monoclinic Ga3Al2P4Sb(010) surface (space group Cm), d_slab = 5.9 Å
functional: HISS
theoretical smallest direct gap: 1.354 eV

tetragonal HfPt6Ag (space group P4/mmm)
functional: r²SCAN
lattice constant a: 3.987 Å
lattice constant c: 7.981 Å

CuSn2 (space group Fm-3m), (311) surface, 9.6 Å film
functional: r²SCAN
work function: 4.23 eV

Ti2AlN MAX phase, silicon atom occupying an aluminum lattice site (Si(Al)), 1 out of 8
functional: PBEsol
substitution energy: -0.32 eV

rhombohedral Ca2PtAl3 (space group R-3m), magnesium atom occupying a calcium lattice site (Mg(Ca)), 6.25% Mg-doped
functional: optB88-vdW
density of states within about 0.4 eV of the Fermi level: 0.459 states/eV per atom

rock-salt PbSe, zirconium atom occupying a lead lattice site (Zr(Pb)), 1 out of 16
functional: rev-vdW-DF2
remark: doubtful: the moment doesn't fit the electron count, so bands are partly filled on this k-mesh
net spin moment of the cell: 0.815 μB
largest spin moment on one atom: 0.095 μB

triclinic Ba2CN2BrCl (space group P1)
functional: evGW0@r2SCAN
theoretical band gap: 5.77 eV

rhombohedral NbCo3(0001) surface (space group R-3m), d_slab = 8.2 Å
functional: r²SCAN
work function: 4.80 eV

trigonal InAlPSb (space group P3m1)
functional: LDA
density of states within about 0.4 eV of the Fermi level: 0.129 states/eV per atom

cubic MoW3 (space group Fm-3m)
functional: r²SCAN
transverse speed of sound in a polycrystal: 2.994 km/s
elastic Debye temperature: 395.9 K

monoclinic Mo8P5 (space group Pm), neutral molybdenum vacancy defect (Vac(Mo)) (site 3 of 8), 26-atom simulation cell, Mo-rich chemical potentials
functional: PET-MAD-S 1.6 (machine-learned potential)
formation energy: 1.41 eV

CsNO2 (space group P3121), Ge substituting for N, 5.56% Ge
functional: RS-DDH
remark: doubtful
theoretical widest gap near the Fermi level: 4.296 eV